First-principles data

Within TASK, the arsenic vacancy (V_As) close to the interface of indium-terminated InAs(001) with Al$_{2}$O$_{3}$ (2.0 Å into the InAs from interface 1, the upper cation-terminated (001) face of InAs against Al$_{2}$O$_{3}$, site bonded to 4 In) (remark: one site in one model; one charge is only metastable; includes a wider rearrangement of the stack; not converged with the cell's size; the same calculation in HSE06 missed its lab check) is found to have a transition level above valence band of InAs (-2/-3) of 1.14 eV. Within DFT-HSE06, the arsenic vacancy (V_As) close to the interface of indium-terminated InAs(001) with HfO$_{2}$ (1.9 Å into the InAs from interface 1, the upper cation-terminated (001) face of InAs against HfO$_{2}$, site bonded to 4 In) (remark: one site in one model; one charge is only metastable; includes a wider rearrangement of the stack; not converged with the cell's size; this method missed its lab check) is found to have a transition level above valence band of InAs (-1/-3) of 1.09 eV, a transition level below conduction band of InAs (-1/-3) of -0.84 eV, a transition level above valence band of amorphous HfO2 (-1/-3) of 3.57 eV, a transition level below conduction band of amorphous HfO2 (-1/-3) of 1.99 eV, a transition level above valence band of InAs (-2/-3) of 0.93 eV and a transition level below conduction band of InAs (-2/-3) of -0.69 eV.